First-principles data

At the HSE06 level, LaIr4Sn3Sb9 (R3) shows a calculated energy gap of 0.47 eV.
According to HSE06, LiNbO3 (P31c) has a calculated energy gap of 4.64 eV. As measured, LiNbO3 (ferroelectric, R3c) has an optical gap of 3.78 eV (direct, optical absorption).